r2SCAN+rVV10 predicts that R-3m MgCN2(01-12) on Fd-3m C(111) has a closest atomic contact across the interface of 1.50 Å.

r2SCAN+rVV10 predicts that thorium silicate (100) with a zinc (0001) overlayer has a closest atomic contact across the interface of 2.11 Å and an interface dipole barrier of 0.520 eV.